Computed values

HSE06 run on Ba2Mg(BO3)2 in #166 finished: calculated E_gap = 6.55 eV
PBEsol run on magnesium cobalt hydride (Mg2CoH6) in #225 finished: calculated E_gap = 0.00 eV
HSE06 run on RbAu (rubidium auride) in #221 finished: calculated E_gap = 0.31 eV
r2SCAN+rVV10 run on CaSb2S4 in #166 finished: calculated E_gap = 1.16 eV